Simulation summary

## LiGaTaP3 (#40)
GGA-PBE results
calculated band gap: 0.00 eV

## Co3Ni3Sn4S4 (#8), +1.6% isotropic strain within the (001) plane
PET-OMat-S (machine-learned potential) results
elastic strain energy: 3.484 meV/atom
average in-plane stress (tensile positive): 2.090 GPa

## ZnCdAsCl (#187)
GGA-PBEsol results
V/N: 24.3 Å³ per atom

## wurtzite MgO (P63mc), -2.4% uniaxial strain along [1-100], other dimensions held
GGA-PBEsol results
elastic strain energy: 4.480 meV/atom
σ_uniaxial (tensile > 0): -4.763 GPa

## Cu3Co (Pmm2)
GGA-PBEsol results
remark: without LO-TO splitting
maximum zone-center phonon frequency (no LO-TO splitting): 275 cm-1

## Zr3HfO8 (P-43m)
PBEsol+U results
V/N: 10.9 Å³ per atom

## Pb3HfNb2O9 (#123)
SevenNet-l3i5 (machine-learned potential) results
lowest ω_opt(Γ) (< 0 if imaginary): -70.44 cm-1

## ordered In0.6Al0.4P0.4Sb0.6 (#44)
PET-OMAD-S (machine-learned potential) results
Θ_D (elastic): 237.0 K

## NiAs-type CrTe (#194), ferromagnetically ordered
GGA-PBE results
remark: doubtful
ΔE_f: -0.02 eV/atom

## Sc3In2N5 (R-3m), +1.2% biaxial strain in the (0001) plane
GGA-PBEsol results
directional harmonic mean hole mass ⟨1/m_h*⟩⁻¹: 0.566 m_e
elastic strain energy: 4.425 meV/atom
average in-plane stress (tensile positive): 5.167 GPa

## Mn2Sb2O5 (#164)
optB88-vdW results
largest atomic spin magnetic moment: 4.516 μB

## HfVTi2O8 (Cmm2), +0.5% biaxial strain in the (100) plane
optB86b-vdW results
remark: doubtful: the average over energy may be far from the value at the Fermi level itself, and can even change the other way
density of states within about 0.4 eV of the Fermi energy: 0.278 states/eV per atom